| Formula | Symmetry | Case | Theory | Remark | Electron work function [eV] |
|---|---|---|---|---|---|
| orthorhombic SrCuO2(1 0 0) | - | 7.2 Å thick | r2SCAN | doubtful | 2.07 |
| WMoIrAg | - | (001) film, about 10 Å thick (on the ordered crystal's own axes), with Ta for the outermost Mo | r2SCAN | - | 3.82 |
| Zr2Co2Al(1 0 0) | Immm, #71 | 8.0 Å thick | HSE12s | - | 4.36 |
| Sc5Co4Pd | P4/mmm | (110) surface, 4.3 Å film | PBEsol | - | 3.31 |
| Ni8Sb(0 0 1) | I4/mmm, #139 | 5.4 Å thick | r²SCAN+rVV10 | - | 4.85 |
| SrMg2PtIn | I4mm | (100) surface, 8.7 Å film | r²SCAN+SOC | - | 3.35 |
| VGaO2(11-20) | R-3m, #166 | 8.3 Å thick | r²SCAN+rVV10 | - | 3.95 |
| Ca5Au2(0 0 1) | C2/c, #15 | 7.6 Å thick | r2SCAN | - | 2.81 |
| Mg6RhAg2 | P-3m1 | (0001) surface, 8.7 Å film | r2SCAN | - | 3.03 |
| Au7In6Sb2(10-10) | P-3m1, #164 | 7.9 Å thick | HSE06 | - | 4.49 |
| BaPdGa | - | (110)-oriented film, thickness t ≈ 10 Å (ordered-cell indices), Sr substitution at the outermost Ba sites | r2SCAN | - | 2.43 |
| Hf3Se2 | - | freestanding sheet | PBEsol | - | 3.97 |
| TiFe2Rh(1 1 0) | F-43m, #216 | 8.3 Å thick | PBEsol | doubtful | 4.63 |
| Mg3Y3AuCu2(10-10) | P-62m, #189 | 19.2 Å thick | LDA | - | 3.29 |
| ZrSnS2Se2 | - | freestanding sheet, with -0.5% equibiaxial strain applied in the sheet plane | optB88-vdW | doubtful | 6.32 |
| MoPd8 | I4/mmm | (110) surface, 5.8 Å film | PBEsol | - | 4.97 |
| CaScSe2 | - | (100)-oriented film, thickness ≈ 8 Å, indexed as {110} in the underlying cubic cell | PBEsol | - | 2.90 |
| Ni5AsTe2 | I4/mmm, #139 | freestanding sheet, 2 monolayers | r²SCAN+D3(BJ) | - | 4.24 |
| NbFeNiGa(1 0 0) | I-4m2, #119 | 5.8 Å thick | mBEEF | - | 4.27 |
| Ca2PtP | - | (010)-oriented film, thickness t ≈ 9 Å (ordered-cell indices), Ba substitution at the outermost Ca sites | optB88-vdW | - | 2.79 |
| PtPd6Ag2(1 0 0) | C2/m, #12 | 16.6 Å thick | PBEsol | - | 4.83 |
| RuNi4Al5(1 0 1) | P4/m, #83 | 10.7 Å thick | HSE06 | - | 4.54 |
| SrAuAg2 | R3m | (11-20) surface, 9.3 Å film | LDA | - | 4.06 |
| Nb2Co2In | P4/mbm | (101) surface, 5.6 Å film | BLYP | - | 3.32 |